formula; system; method; remark; net GPC (Co, 400 °C) [atoms/nm²]; net GPC (Si, 400 °C) [atoms/nm²]
thermal atomic layer deposition of CoSi2 from sequential pulses of cyclopentadienylcobalt dicarbonyl and SiH3Cl on the Co/Si-terminated CoSi2(110) surface; doses: 10 Pa for 2 s then 100 Pa for 10 s, with 5 s purges; a mean-field microkinetic model on rev-vdW-DF2 (worse than guessing on published processes); "this model missed its lab check; the precursor already loosens a ligand as it lands; the model has no sink for the precursor's carbon, so any that stays limits growth; saturation is unsure, as dense layers rebuild the surface; no growth of CoSi2, with solid C favoured; that may be false, as this functional puts deposition too far uphill"; 0.00; 0.00